formula & space group & method & formation energy [eV per atom] \\
\hline
CaSnN2 (calcium tin nitride) & R-3m & r2SCAN & -0.60 \\
La-Pt-Cu compound LaPtCu4 & F-43m & r2SCAN & -0.32 \\
Ca3SnO4 & P21/m & r2SCAN & -2.67 \\
SrCu4O3 (strontium copper oxide) & Pmmm & r2SCAN & -1.07 \\
TlIn3Al4Se8 (thallium indium aluminum selenide) & P-1 & r2SCAN+rVV10 & -0.83 \\
BaLaNbO5 (barium lanthanum niobium oxide) & P2_1/c & r2SCAN & -3.33 \\
HfSe(P2Se6) & P1 & r2SCAN+rVV10 & -0.52 \\
SiNBr & P2_1/c & rev-vdW-DF2 & -0.96 \\
Mn2SiO6 & C2/m & r2SCAN+U & -2.19 \\
AuAlWO6 (gold aluminum tungsten oxide) & P-1 & r2SCAN & -1.91 \\
AlTiTaN4 (aluminum titanium tantalum nitride) & P2_1/c & r2SCAN & -1.45 \\
V2OCl4 & P42/mmc & r2SCAN+U+rVV10 & -1.73 \\
SrMn(CO3)2 & P63/mmc & r2SCAN+U & -1.88 \\
Cu2Co3O4 (copper cobalt oxide) & Pca2_1 & r2SCAN+U & -0.98 \\
NbV3O8 & C2 & r2SCAN+U & -2.64 \\
Na2CoN (sodium cobalt nitride) & P-3m1 & r2SCAN & -0.12 \\
Ti2ON2 & C2/m & r2SCANh & -2.15 \\
RbSrSb (rubidium strontium antimonide) & P4/nmm & r2SCAN+rVV10 & -0.95 \\
Fe2MoO6 & C2/c & r2SCAN+U & -1.70 \\
GaSi2Sb & P-42_1m & r2SCAN+rVV10 & -0.03 \\
Ba5TeS4 & I4/m & r2SCAN+rVV10 & -2.34 \\
LaNiB (lanthanum nickel boride) & P4/nmm & r2SCAN & -0.38 \\
Y2HfSi (yttrium hafnium silicide) & P4_2/n & r2SCAN & -0.36 \\
Fe-Ag-Al compound FeAgAl2 & C2/m & r2SCAN & -0.06 \\